When Cd$_{4}$ZnSeTe$_{4}$ in Cm, monoclinic is calculated with r2SCAN, the CBM effective mass is 0.09 m0.

We ran TPSS on LiYO2 in P4/nmm and found that its CBM effective mass is 0.55 m0.

We ran PBEsol+SOC on copper chromium disulfide (CuCrS$_{2}$) in P6$_{3}$/mmc, hexagonal and found that its CBM effective mass is 0.73 m0.

When MgCd$_{2}$Sn$_{2}$S$_{5}$ in R-3m, rhombohedral is calculated with r2SCAN, the CBM effective mass is 0.24 m0.

When Cs$_{2}$AuH$_{5}$ in I4mm, tetragonal (biaxial ε$_{∥}$ = -1%, (001) plane) is calculated with TASK, the CBM effective mass is 0.93 m0.

When AuS$_{2}$Cl in C222$_{1}$, orthorhombic (under uniaxial strain of +0.5% in the [100] direction) is calculated with rev-vdW-DF2, the CBM effective mass is 0.47 m0.

When PbBi$_{2}$Te$_{2}$Se$_{2}$ in P2/m, monoclinic (under uniaxial strain of +3% in the [100] direction) is calculated with rev-vdW-DF2 (remark: doubtful: the gap is so narrow that the bands may be inverted), the CBM effective mass is 0.12 m0.

When CAsF5N2OTe2 in P2_1/c is calculated with HSE06+D3, the CBM effective mass is 3.62 m0.

When LaBiO$_{3}$ in P-3m1, trigonal (fixed YBiO$_{3}$ cell) is calculated with PBEsol, the CBM effective mass is 0.79 m0.

We ran BLYP on LaYO$_{2}$Te in I4mm, tetragonal and found that its CBM effective mass is 5.46 m0.

When AgGaS2 in P3m1 is calculated with LDA (remark: doubtful: the cells may differ in a second way, such as a distortion that only some of them made, so their differences needn't come from the stated change), the CBM effective mass is 0.27 m0.

We ran rev-vdW-DF2 on NaCoCl$_{3}$ in Cmc2$_{1}$, orthorhombic (remark: doubtful) and found that its CBM effective mass is 3.52 m0.